Calculated properties

When a substitutional chlorine impurity (Cl_O) in an amorphous oxide of In and Ga in the atomic ratio 1:1 is calculated with HSE06 (relaxed in HSE06) (remark: a learned potential made the glass; not checked against measurements; the sites that gave a value needn't be typical), the standard deviation over sites of the Fermi level, counted upwards from the conduction band minimum, at which the ion takes two electrons and parts into a neutral O vacancy and a distant ion (charge +1) is 0.37 eV.